Calculated properties

r²SCAN+rVV10 predicts that one H2 molecule in non-crystalline Ta3N5 (lowest-energy interstitial site of one cell, centre 2.48 Å from the nearest pristine host atom, shortest contact with the host H···N 2.41 Å, static configuration) (remark: a learned potential made the glass; for the intact gas, which may also react with the glass) has a net charge of the molecule from Bader analysis of -0.02 e, a length of the intramolecular bond (r_intra) of 0.754 Å, a greatest distance moved by any atom of the glass of 0.10 Å and a deformation energy of the glass of 0.06 eV.
r2SCAN meta-GGA gives an O atom (bonded to 1 In and 2 Ga; 2.48 Å from the defect) at interstitial H (charge +1; as a hydroxyl; nearest metals Ga at 2.4 Å, Ga at 2.5 Å, Ga at 2.5 Å, Ga at 2.6 Å and In at 3.2 Å) in amorphous In-Ga mixed oxide with a molar In-to-Ga ratio of 1:1 (remark: such values missed their lab check; a learned potential made the glass) a NQCC C_Q for ¹⁷O of 5.32 MHz and an electric-field-gradient (EFG) asymmetry η of 0.43.